With r²SCAN, we obtain for Ta substituting for Si at the Σ5 (310)[001] symmetric tilt grain boundary in fluorite CoSi2 (one solute atom per 0.89 nm²) (remark: not checked against measurements; the solute relaxes over 1 Å off that site) an impurity segregation energy at the most favourable site with respect to a substitutional lattice site in bulk CoSi2 (negative = exothermic) of -1.31 eV.
With RPBE, we obtain for Si-site Mn at the coincidence heterointerface of CoSi2(111) (Si termination) with TaN(0001) (WC prototype, Ta termination) (Γ = 1/0.86 atoms/nm², 7:12 interface supercell, twisted by 10.9°, TaN lattice strained -2.2% and -2.2%) (remark: not checked against measurements; an idealized interface, with no sites tried inside the TaN) an impurity segregation energy at the most favourable site with respect to a substitutional lattice site in bulk CoSi2 (negative = exothermic) of -0.18 eV.